First-principles data

Cs2CdGeTe4 [I-42m], (100) surface, 4.5 Å film by PBEsol → surface formation energy 0.20 J m-2
Ir4V3W [Imm2] by HISS → calculated E_gap 0.00 eV
MgPb3S4 [R-3m] by HSE06 → calculated minimum direct band gap 1.168 eV
C9Mo8Sr [R3m], distant dopant pair by HSE12 → near-Fermi-level density of states (DOS, window half-width ≈ 0.4 eV) 0.314 states/eV per atom